Calculated properties

When the gas-phase electron-impact dissociative ionization e + HCNH → HCN⁺ + H + 2e (parent molecule: iminomethyl radical) is calculated with ωB97M-V//ωB97X-D3(BJ) (remark: not checked against measurements), the thermodynamic energy threshold E_thr at 0 K is 14.16 eV.
We ran r²SCAN-D4//ωB97X-D3(BJ) on the gas-phase dissociative ionization e⁻ + Zn(tBu)2 → Zn(tBu)⁺ + tBu + 2 e⁻ (remark: not checked against measurements) and found that its thermodynamic energy threshold E_thr at 0 K is 8.72 eV.
When the gas-phase dissociative electron attachment e⁻ + ZnMe(OPh) → Zn(OPh)⁻ + CH3 is calculated with B2GP-PLYP-D3(BJ)//ωB97X-D3(BJ) (remark: not checked against measurements), the thermodynamic energy threshold E_thr at 0 K is 0.93 eV.
We ran CCSD(T)//ωB97X-D3(BJ) on the gas-phase dissociative ionization e⁻ + AlCl2(NHMe) → AlCl(NHMe) + Cl⁺ + 2 e⁻ (remark: not checked against measurements) and found that its thermodynamic energy threshold E_thr at 0 K is 18.00 eV.
We ran ωB97M-V//ωB97X-D3(BJ) on the dissociative (e,2e) ionization of gas-phase GeF2(OH) to OH⁺ and neutral GeF2 (remark: not checked against measurements) and found that its thermodynamic energy threshold E_thr at 0 K is 14.81 eV.
When the gas-phase dissociative ionization e⁻ + TiF4(OMe2) → TiF4⁺ + Me2O + 2 e⁻ is calculated with B2GP-PLYP-D3(BJ)//ωB97X-D3(BJ) (remark: not checked against measurements), the thermodynamic energy threshold E_thr at 0 K is 15.08 eV.
We ran CCSD(T)//ωB97X-D3(BJ) on electron-impact polar dissociation of Zn(NH2) gas to NH2⁻ + Zn⁺ (remark: not checked against measurements) and found that its thermodynamic energy threshold E_thr at 0 K is 9.71 eV.
When the gas-phase dissociative ionization e⁻ + TiCp(OMe)3 → Ti(OMe)3⁺ + Cp + 2 e⁻ is calculated with ωB97M-V//ωB97X-D3(BJ) (remark: not checked against measurements), the thermodynamic energy threshold E_thr at 0 K is 9.60 eV.
We ran PBE0-D3(BJ)//ωB97X-D3(BJ) on the B⁻ + Cl channel of DEA to gaseous BCl (remark: not checked against measurements) and found that its thermodynamic energy threshold E_thr at 0 K is 4.78 eV.
When the gas-phase ion-pair formation e⁻ + FeF2(CO) → FeF2⁻ + CO⁺ + e⁻ is calculated with CCSD(T)//ωB97X-D3(BJ) (remark: not checked against measurements; spin-contaminated), the thermodynamic energy threshold E_thr at 0 K is 13.07 eV.
We ran ωB97M-V//ωB97X-D3(BJ) on the dissociative (e,2e) ionization of gas-phase Mo(CO)4(OH2) to CO⁺ and neutral Mo(CO)3(OH2) (remark: not checked against measurements) and found that its thermodynamic energy threshold E_thr at 0 K is 15.65 eV.
When the gas-phase dissociative electron attachment e⁻ + Ti(OiPr) → Ti⁻ + OiPr is calculated with CCSD(T)//ωB97X-D3(BJ) (remark: not checked against measurements; a ground state's spin is unsure), the thermodynamic energy threshold E_thr at 0 K is 4.10 eV.